Simulation summary

AlP (aluminium phosphide) (space group F-43m), Ca_Al at the (111) intrinsic stacking fault, in the q = -1 charge state by r²SCAN (VASP) → net atomic charge of Ca from Bader analysis, site nearest the fault plane 1.4 e, closest calcium–phosphorus contact at the position nearest the plane of the fault 2.685 Å, off-site shift Δr(Ca) at the site closest to the fault 0.11 Å, calcium Bader net charge away from the fault (bulk-like site) 1.4 e, shortest nearest-neighbour distance d(Ca–P) at a site remote from the fault 2.676 Å, Ca off-site displacement (far from the fault plane) 0.04 Å
fluorite calcium fluoride, F-site vacancy neighboring a Ca-site vacancy (VF–VCa), charge -1, atom: Ca with 8 F at 2.25 to 2.42 Å, 3.8 Å from the defect by r²SCAN → Ca Bader charge q (ground state) 1.69 e, defect-induced change in the Bader charge on calcium 0.00 e
W (tungsten) (space group Im-3m), Ca replacing W at the peak of the γ-surface path for a 1/2[1-11] displacement on (110) by r²SCAN → net atomic charge of Ca from Bader analysis, site nearest the fault plane 1.09 e, nearest-neighbor distance of Ca on the site nearest the fault plane 2.806 Å, calcium Bader net charge away from the fault (bulk-like site) 1.06 e, shortest interatomic distance to Ca at a site far from the fault 2.811 Å, V_rel (far from the fault) 5.1 Å³
Rh (rhodium metal) (space group Fm-3m), Ca_Rh at the (111) intrinsic stacking fault by r²SCAN → net atomic charge of Ca from Bader analysis, site nearest the fault plane 1.19 e, nearest-neighbor distance of Ca on the site nearest the fault plane 2.747 Å, calcium Bader net charge away from the fault (bulk-like site) 1.20 e, shortest interatomic distance to Ca at a site far from the fault 2.741 Å, V_rel (far from the fault) 7.4 Å³
one Ca interstitial in FSG (SiOF) with 7% F, net charge +1, mean of per-cell minimum-energy sites by r²SCAN (remark: the glass is a bond-switching model; charge or spin leaves the guest in some cells) → net atomic charge of Ca from Bader analysis 1.38 e, net magnetic moment (spin) 1 Bohr magnetons
Al (aluminum) (space group Fm-3m), Ca_Al at the (111) intrinsic stacking fault by r²SCAN (VASP) → net atomic charge of Ca from Bader analysis, site nearest the fault plane 1.1 e, closest calcium–aluminum contact at the position nearest the plane of the fault 2.931 Å, off-site shift Δr(Ca) at the site closest to the fault 0.07 Å, calcium Bader net charge away from the fault (bulk-like site) 1.1 e, shortest nearest-neighbour distance d(Ca–Al) at a site remote from the fault 2.918 Å, Ca off-site displacement (far from the fault plane) 0.00 Å
one Ca atom on free-standing monolayer h-BN with a four-atom hole (one B and its three neighbours), where it lands by r²SCAN+rVV10 → net atomic charge of Ca from Bader analysis 1.41 e, site-projected moment of Ca (Hirshfeld scheme) 0.35 Bohr magnetons, net magnetic moment (spin) 2 Bohr magnetons, minimum Ca–B distance 2.60 Å
InN (space group P63mc), Ca on In's site at the I2 stacking fault on (0001), charge -1 by r²SCAN → net atomic charge of Ca from Bader analysis, site nearest the fault plane 1.47 e, nearest-neighbor distance of Ca on the site nearest the fault plane 2.299 Å, calcium Bader net charge away from the fault (bulk-like site) 1.47 e, shortest interatomic distance to Ca at a site far from the fault 2.299 Å
extra Ca atom in organosilicate glass (SiCOH) with one methyl group to three Si, q = +2, mean over supercells by r²SCAN (remark: the glass is a bond-switching model) → Bader charge of Ca at the start of migration 1.69 e, total magnetization at the starting point of the migration path 0 Bohr magnetons, d_min(Ca–X), X = any atom, migration initial state 2.39 Å, distortion energy of the amorphous matrix in the initial state of migration 1.68 eV
an extra Ca atom in hydrogenated amorphous silicon nitride (SiN:H) with 20% H, charge 0, mean over cells' lowest sites by r²SCAN (remark: the glass is a bond-switching model; the guest binds to a flaw of the glass in some cells) → net atomic charge of Ca from Bader analysis 1.58 e, net magnetic moment (spin) 0 Bohr magnetons
Ca_i in amorphous Si3N4, q = 0, mean over supercells by r²SCAN (remark: a learned potential made the glass; the guest binds to a flaw of the glass in some cells) → Bader charge of Ca at the start of migration 1.57 e, total magnetization at the starting point of the migration path 0 Bohr magnetons, d_min(Ca–X), X = any atom, migration initial state 2.30 Å, distortion energy of the amorphous matrix in the initial state of migration 4.71 eV